DFT results

Q: What does r2SCAN meta-GGA give for K4CoIr3S8 (R-3m)?
A: The K 3p PDOS per atom integrated over occupied states is 6.0, the K 3p-band center vs. VBM (occupied states) is -14.50 eV, the Co 3d PDOS per atom integrated over occupied states is 7.6, the Co 3d-band center vs. VBM (occupied states) is -1.58 eV, the Ir 5d PDOS per atom integrated over occupied states is 7.6 and the Ir 5d-band center vs. VBM (occupied states) is -2.56 eV.

Task: estimate the r2SCAN meta-GGA result for Hf2CrRh (P4/mmm).
Answer: Hf 5d PDOS per atom integrated over occupied states 3.0, Hf 5d-band center vs. E_F (occupied states) -2.48 eV, Cr 3d PDOS per atom integrated over occupied states 5.1, Cr 3d-band center vs. E_F (occupied states) -1.66 eV, Rh 4d PDOS per atom integrated over occupied states 8.3 and Rh 4d-band center vs. E_F (occupied states) -3.35 eV

Task: estimate the r2SCAN meta-GGA result for Mg5In2 (Ibam).
Answer: In 5s PDOS per atom integrated over occupied states 1.6, In 5s-band center vs. E_F (occupied states) -5.91 eV, In 5p PDOS per atom integrated over occupied states 3.9 and In 5p-band center vs. E_F (occupied states) -2.37 eV

Q: What does r2SCAN meta-GGA give for ZnSnAsP (R3m)?
A: The Zn 3d PDOS per atom integrated over occupied states is 10, the Zn 3d-band center vs. VBM (occupied states) is -6.95 eV, the Sn 5s PDOS per atom integrated over occupied states is 1.3, the Sn 5s-band center vs. VBM (occupied states) is -8.41 eV, the Sn 5p PDOS per atom integrated over occupied states is 2.2 and the As 4s PDOS per atom integrated over occupied states is 1.7.

Task: estimate the r2SCAN+rVV10 result for Sn4As6P (Cc).
Answer: As 4p PDOS per atom integrated over occupied states 3.4, As 4p-band center vs. E_F (occupied states) -3.60 eV, P 3p PDOS per atom integrated over occupied states 3.2 and P 3p-band center vs. E_F (occupied states) -6.05 eV

Task: estimate the r2SCAN meta-GGA result for BaTa2O3(PO4)2 (R-3m).
Answer: O 2p PDOS per atom integrated over occupied states 5.0 and O 2p-band center vs. VBM (occupied states) -2.73 eV

Q: What does r2SCAN+U+rVV10 give for CuZn2Cl6 (C2/c)?
A: The Cu 3d PDOS per atom integrated over occupied states is 9.3, the Cu 3d-band center vs. VBM (occupied states) is -3.36 eV, the Zn 3d PDOS per atom integrated over occupied states is 10, the Zn 3d-band center vs. VBM (occupied states) is -5.16 eV, the Cl 3p PDOS per atom integrated over occupied states is 5.6 and the Cl 3p-band center vs. VBM (occupied states) is -1.79 eV.

Q: What does r2SCAN meta-GGA give for Ca2Co6P5 (I4/mmm)?
A: The Co 3d PDOS per atom integrated over occupied states is 8.0, the Co 3d-band center vs. E_F (occupied states) is -2.28 eV, the P 3p PDOS per atom integrated over occupied states is 3.9 and the P 3p-band center vs. E_F (occupied states) is -5.11 eV.

Q: What does r2SCAN+rVV10 give for C9H6OS (Pc)?
A: The S 3p PDOS per atom integrated over occupied states is 3.9 and the S 3p-band center vs. VBM (occupied states) is -3.00 eV.

Task: estimate the r2SCAN meta-GGA result for Ti4O3N (Pm-3m).
Answer: Ti 3d PDOS per atom integrated over occupied states 2.6, Ti 3d-band center vs. E_F (occupied states) -3.30 eV, O 2p PDOS per atom integrated over occupied states 5.0, O 2p-band center vs. E_F (occupied states) -7.85 eV, N 2p PDOS per atom integrated over occupied states 4.3 and N 2p-band center vs. E_F (occupied states) -5.67 eV

Q: What does r2SCAN meta-GGA give for La2ScSn (P4/mmm)?
A: The La 5d PDOS per atom integrated over occupied states is 2.5, the La 5d-band center vs. E_F (occupied states) is -1.40 eV, the La 4f PDOS per atom integrated over occupied states is 0.2, the La 4f-band center vs. E_F (occupied states) is -0.88 eV, the Sc 3d PDOS per atom integrated over occupied states is 1.6 and the Sc 3d-band center vs. E_F (occupied states) is -0.89 eV.

Q: What does r2SCAN meta-GGA give for GdPt2In (P63/mmc)?
A: The In 5s PDOS per atom integrated over occupied states is 1.2, the In 5s-band center vs. E_F (occupied states) is -6.25 eV, the In 5p PDOS per atom integrated over occupied states is 2.1 and the In 5p-band center vs. E_F (occupied states) is -3.47 eV.

Q: What does r2SCAN meta-GGA give for Ni5PdSbTe2 (I4mm)?
A: The Ni 3d PDOS per atom integrated over occupied states is 8.9, the Ni 3d-band center vs. E_F (occupied states) is -1.96 eV, the Pd 4d PDOS per atom integrated over occupied states is 9.3, the Pd 4d-band center vs. E_F (occupied states) is -3.09 eV, the Sb 5s PDOS per atom integrated over occupied states is 1.6 and the Sb 5s-band center vs. E_F (occupied states) is -11.13 eV.

Q: What does r2SCAN+U+rVV10 give for PbMnIn2I6 (R3)?
A: The Pb 6s PDOS per atom integrated over occupied states is 2.0, the Pb 6s-band center vs. VBM (occupied states) is -7.34 eV, the Pb 6p PDOS per atom integrated over occupied states is 1.6, the Mn 3d PDOS per atom integrated over occupied states is 5.3, the Mn 3d-band center vs. VBM (occupied states) is -4.23 eV and the In 5s PDOS per atom integrated over occupied states is 2.0.

Task: estimate the r2SCAN meta-GGA result for Sc3InO (Cmcm).
Answer: Sc 3d PDOS per atom integrated over occupied states 1.7, Sc 3d-band center vs. E_F (occupied states) -1.70 eV, In 5s PDOS per atom integrated over occupied states 1.3, In 5s-band center vs. E_F (occupied states) -5.68 eV, In 5p PDOS per atom integrated over occupied states 2.8 and In 5p-band center vs. E_F (occupied states) -1.63 eV

Q: What does r2SCAN meta-GGA give for BaPt3Si (P4mm)?
A: The Ba 5p PDOS per atom integrated over occupied states is 6.0, the Ba 5p-band center vs. E_F (occupied states) is -12.99 eV, the Pt 5d PDOS per atom integrated over occupied states is 9.1, the Pt 5d-band center vs. E_F (occupied states) is -3.41 eV, the Si 3p PDOS per atom integrated over occupied states is 2.9 and the Si 3p-band center vs. E_F (occupied states) is -4.52 eV.

Task: estimate the r2SCAN meta-GGA result for La3Al2Sn2 (Immm).
Answer: La 5d PDOS per atom integrated over occupied states 2.2, La 5d-band center vs. E_F (occupied states) -1.54 eV, La 4f PDOS per atom integrated over occupied states 0.1, La 4f-band center vs. E_F (occupied states) -1.44 eV, Al 3p PDOS per atom integrated over occupied states 2.2 and Al 3p-band center vs. E_F (occupied states) -2.44 eV

Task: estimate the r2SCAN meta-GGA result for CaAu2Zn3 (P6/mmm).
Answer: Au 5d PDOS per atom integrated over occupied states 9.8, Au 5d-band center vs. E_F (occupied states) -5.03 eV, Zn 3d PDOS per atom integrated over occupied states 10 and Zn 3d-band center vs. E_F (occupied states) -7.64 eV

Task: estimate the r2SCAN meta-GGA result for KLaCdO3 (P21/m).
Answer: K 3p PDOS per atom integrated over occupied states 5.9, K 3p-band center vs. VBM (occupied states) -12.10 eV, La 5d PDOS per atom integrated over occupied states 1.2, La 5d-band center vs. VBM (occupied states) -1.81 eV, La 4f PDOS per atom integrated over occupied states 0.3 and La 4f-band center vs. VBM (occupied states) -0.86 eV

Q: What does r2SCAN meta-GGA give for Sr3Zn3Ga2 (Cmcm)?
A: The Zn 3d PDOS per atom integrated over occupied states is 10, the Zn 3d-band center vs. E_F (occupied states) is -7.27 eV, the Ga 4s PDOS per atom integrated over occupied states is 1.7, the Ga 4s-band center vs. E_F (occupied states) is -5.97 eV, the Ga 4p PDOS per atom integrated over occupied states is 3.4 and the Ga 4p-band center vs. E_F (occupied states) is -1.71 eV.

Q: What does r2SCAN meta-GGA give for GdBiF6 (Amm2)?
A: The Gd 5d PDOS per atom integrated over occupied states is 0.9, the Gd 5d-band center vs. VBM (occupied states) is -3.11 eV, the Gd 4f PDOS per atom integrated over occupied states is 7.0, the Gd 4f-band center vs. VBM (occupied states) is -1.72 eV, the Bi 6s PDOS per atom integrated over occupied states is 1.9 and the Bi 6s-band center vs. VBM (occupied states) is -6.82 eV.

Task: estimate the r2SCAN+rVV10 result for CuMnInSe3 (Cm).
Answer: Cu 3d PDOS per atom integrated over occupied states 9.8, Cu 3d-band center vs. VBM (occupied states) -1.64 eV, Mn 3d PDOS per atom integrated over occupied states 5.3, Mn 3d-band center vs. VBM (occupied states) -3.23 eV, In 5s PDOS per atom integrated over occupied states 1.0 and In 5s-band center vs. VBM (occupied states) -6.78 eV

Q: What does r2SCAN+rVV10 give for LaUO2I2 (P4mm)?
A: The U 5f PDOS per atom integrated over occupied states is 3.2, the U 5f-band center vs. VBM (occupied states) is -0.49 eV, the O 2p PDOS per atom integrated over occupied states is 4.7, the O 2p-band center vs. VBM (occupied states) is -5.65 eV, the I 5p PDOS per atom integrated over occupied states is 5.3 and the I 5p-band center vs. VBM (occupied states) is -4.36 eV.

Task: estimate the r2SCAN meta-GGA result for Sc2RhAu (P4/mmm).
Answer: Sc 3d PDOS per atom integrated over occupied states 1.8, Sc 3d-band center vs. E_F (occupied states) -2.55 eV, Rh 4d PDOS per atom integrated over occupied states 8.5, Rh 4d-band center vs. E_F (occupied states) -2.62 eV, Au 5d PDOS per atom integrated over occupied states 9.6 and Au 5d-band center vs. E_F (occupied states) -5.57 eV

Q: What does r2SCAN+rVV10 give for Na4PbSi2Te6 (C2)?
A: The Te 5p PDOS per atom integrated over occupied states is 4.7 and the Te 5p-band center vs. VBM (occupied states) is -1.83 eV.

Q: What does r2SCAN meta-GGA give for CeCu4Al8 (I4/mmm)?
A: The Ce 5d PDOS per atom integrated over occupied states is 2.9, the Ce 5d-band center vs. E_F (occupied states) is -2.91 eV, the Ce 4f PDOS per atom integrated over occupied states is 1.1, the Ce 4f-band center vs. E_F (occupied states) is -0.35 eV, the Cu 3d PDOS per atom integrated over occupied states is 9.7 and the Cu 3d-band center vs. E_F (occupied states) is -4.25 eV.

Task: estimate the r2SCAN meta-GGA result for AgTaWO6 (P-31c).
Answer: O 2p PDOS per atom integrated over occupied states 4.8 and O 2p-band center vs. VBM (occupied states) -3.95 eV

Task: estimate the r2SCAN meta-GGA result for ScCu9Sn2 (R-3m).
Answer: Sc 3d PDOS per atom integrated over occupied states 1.9, Sc 3d-band center vs. E_F (occupied states) -2.23 eV, Cu 3d PDOS per atom integrated over occupied states 9.8, Cu 3d-band center vs. E_F (occupied states) -3.15 eV, Sn 5s PDOS per atom integrated over occupied states 1.6 and Sn 5s-band center vs. E_F (occupied states) -7.37 eV

Task: estimate the r2SCAN+rVV10 result for Na5TaS4Br2 (Amm2).
Answer: Ta 5d PDOS per atom integrated over occupied states 3.6, S 3p PDOS per atom integrated over occupied states 4.9, S 3p-band center vs. VBM (occupied states) -1.52 eV, Br 4p PDOS per atom integrated over occupied states 5.7 and Br 4p-band center vs. VBM (occupied states) -1.64 eV

Q: What does r2SCAN meta-GGA give for Mg2ZnGa (P4/mmm)?
A: The Zn 3d PDOS per atom integrated over occupied states is 10, the Zn 3d-band center vs. E_F (occupied states) is -7.62 eV, the Ga 4s PDOS per atom integrated over occupied states is 1.7, the Ga 4s-band center vs. E_F (occupied states) is -6.25 eV, the Ga 4p PDOS per atom integrated over occupied states is 3.4 and the Ga 4p-band center vs. E_F (occupied states) is -2.82 eV.

Q: What does r2SCAN meta-GGA give for Ti3Al5 (Pmmm)?
A: The Ti 3d PDOS per atom integrated over occupied states is 3.0, the Ti 3d-band center vs. E_F (occupied states) is -1.52 eV, the Al 3p PDOS per atom integrated over occupied states is 2.3 and the Al 3p-band center vs. E_F (occupied states) is -3.48 eV.

Q: What does r2SCAN+rVV10 give for Ba2SmInSe5 (Cmc21)?
A: The Ba 5p PDOS per atom integrated over occupied states is 6.0, the Ba 5p-band center vs. VBM (occupied states) is -12.17 eV, the Sm 5d PDOS per atom integrated over occupied states is 1.9, the In 5s PDOS per atom integrated over occupied states is 1.0, the In 5s-band center vs. VBM (occupied states) is -5.86 eV and the In 5p PDOS per atom integrated over occupied states is 1.6.